First-principles data

PBEsol gives TiSSe in P-3m1 (remark: doubtful: it includes the strain energy of another functional's geometry) an energy per atom referenced to the P-6m2-ordered phase with 0% unlike pairs of 0.540 meV per atom.